MACE-MPA-0 (machine-learned potential) predicts that triclinic ordered Ge0.5Si0.5O2 in P1 has a volume of 19.2 Å³/atom.

HSE06 gives Ti2Se3 in R-3m (+1% uniaxial strain along [11-20]) a density of states within about 0.2 eV of the Fermi level of 0.413 states/eV per atom.

MACE-MPA-0 (machine-learned potential) predicts that rhombohedral Al2BaO6Sc in R-3 has a lowest optical phonon at the zone centre (negative if imaginary) of 61.08 cm⁻¹.

PBEsol predicts that tetragonal AgNb in P4/nmm has a volume of 17.4 Å³/atom.

PBEsol gives PdCu2Ag in P4/mmm an energy of formation of -0.03 eV/atom.

PET-MAD-S 1.6 (machine-learned potential) predicts that Pb5GeSe3S3 in P4/mmm (on the lattice of Pb5SnSe3S3) has a shear modulus (Hill average) of 20.48 GPa, a Young's modulus (Hill average) of 53.66 GPa, an elastic constant C11 of 82.07 GPa, an elastic constant C12 of 48.24 GPa, an elastic constant C13 of 14.39 GPa and an elastic constant C33 of 105.8 GPa.

EAM (force field) predicts that trigonal CuNi3Pd2 in P-3m1 (at a pressure of 3 GPa) has a volume of 12.4 Å³/atom.

r²SCAN predicts that BaHfP2O8 in P-3m1 has an energy of formation of -3.17 eV/atom.

WC gives CsCoBr3 in Pm-3m (remark: not the ground state) a density of states within about 0.4 eV of the Fermi level of 0.950 states/eV per atom, a spin polarisation near the Fermi level of -77.98 % and a largest spin moment on one atom of 2.376 μB.

PET-OMat-S (machine-learned potential) predicts that tetragonal NiRe5 in P4/mmm has a shear modulus (Hill average) of 140.8 GPa, a Young's modulus (Hill average) of 366.4 GPa, an elastic constant C11 of 517.7 GPa, an elastic constant C12 of 193.4 GPa, an elastic constant C13 of 239.5 GPa and an elastic constant C33 of 390.8 GPa.

AM05 gives tetragonal ordered Mg0.5Cd0.5Se in P-4m2 a calculated smallest direct gap of 1.456 eV.

mBJ predicts that monoclinic Ca3MgO16Te4 in C2 has a mean electron mass of 0.67 m_e.

TM predicts that triclinic SeTeZr in P1 (remark: doubtful: it includes the strain energy of another functional's geometry) has an energy relative to the P21/m order of -2.740 meV/atom.

PET-OMat-S (machine-learned potential) predicts that Sc6MnZnN2 in R32 has a volume of 16.8 Å³/atom.

OFR2 gives NbNi3 in R-3m a density of states within about 0.4 eV of the Fermi level of 0.829 states/eV per atom.

HSE06 gives orthorhombic Al6Mn ([001]–[100] shear strain: +3.6%) a density of states within about 0.4 eV of the Fermi level of 0.221 states/eV per atom.

PBEsol predicts that rhombohedral Ru4Sc3V in R-3m has an energy of formation of -0.48 eV/atom.

PBEsol+D3 gives trigonal Al6SSe5 in P3m1 a hole mass (harmonic mean over directions) of 0.597 m_e.

PET-OMAD-S (machine-learned potential) predicts that rhombohedral CCuN2 in R-3m has an energy of formation of 0.32 eV/atom.

MACE-MPA-0 (machine-learned potential) gives monoclinic Cd2S3Sn in C2/c an energy of formation of -0.47 eV/atom.

r²SCAN gives CsLaSTe in R3m (-3.6% biaxial strain in the (0001) plane) an energy relative to the unstrained cell of 20.88 meV/atom and a mean in-plane stress, positive in tension of -2.505 GPa.

CHGNet 0.3.0 (machine-learned potential) gives trigonal AlCu3GaHf2Ni in P3m1 (at a pressure of 7.5 GPa) a volume of 14.3 Å³/atom.

rev-vdW-DF2 gives triclinic O8Pb5Sn in P-1 a volume of 18.2 Å³/atom.

PBEsol gives rhombohedral C3Mo2Ti2 in R-3m a volume of 11.2 Å³/atom.